Calculations on P63mc Ru7B3(0001) on P63/mmc SrIn2P2(0001) with r2SCAN+rVV10 yield a minimum interfacial distance of 2.34 Å and an interface dipole of 0.41 eV.
With r2SCAN+rVV10, we obtain for tetragonal Nb$_{5}$Si$_{3}$(101)/orthorhombic Ta$_{3}$N$_{5}$(001) a minimum interfacial distance of 2.04 Å and an interface dipole of 0.27 eV.
With r2SCAN+rVV10, we obtain for monoclinic MoTe$_{2}$(001)/tetragonal Sr$_{4}$P$_{2}$O(001) a minimum interfacial distance of 3.24 Å and an interface dipole of 1.32 eV.
With r2SCAN+rVV10, we obtain for Cmcm Hf3AlN(001) on P-4m2 InGaAs2(112) [zincblende (110)] a minimum interfacial distance of 2.56 Å and an interface dipole of -0.87 eV.
With r2SCAN+rVV10, we obtain for tetragonal Pt$_{2}$Si(112)/orthorhombic InGaN$_{2}$(100) [wurtzite (11-20)] a minimum interfacial distance of 1.75 Å and an interface dipole of 1.22 eV.
With r2SCAN+rVV10, we obtain for cubic Au(110)/tetragonal InGaAs$_{2}$(100) [zincblende (110)] a minimum interfacial distance of 2.46 Å and an interface dipole of 0.47 eV.
With r2SCAN+rVV10, we obtain for orthorhombic CuTe(001)/monoclinic Y$_{2}$SiO$_{5}$(11-1) a minimum interfacial distance of 2.80 Å and an interface dipole of 0.19 eV.
With r2SCAN+rVV10, we obtain for cubic Yb(110)/cubic SiGe(110) a minimum interfacial distance of 2.86 Å and an interface dipole of -1.81 eV.